Computed values

## B2 YAl
GGA-PBEsol results
Poisson's ratio (Hill): 0.259

## In₂CrAlO₆ (indium chromium aluminum oxide) (R3)
GGA-PBEsol results
Poisson's ratio (Hill): 0.286
longitudinal wave speed c_L in a polycrystal: 6.953 km/s
shear sound speed (polycrystalline): 3.806 km/s
Debye temperature (elastic): 576.2 K